Computed values

| compound | case | method | distance from S to Ga (the 3rd nearest Ga among the neighbors of S and of its starting site) [Å] | stretching force constant between S and Ga (the 3rd nearest Ga among the neighbors of S and of its starting site) [eV/Å²] |
|---|---|---|---|---|
| monoclinic Ga$_2$O$_3$ | sulfur substituting for oxygen ($\mathrm{S_{O}}$), threefold (two octahedral Ga neighbors) O site, charge +2, S relaxed off the site | r2SCAN | 2.69 | 1.5 |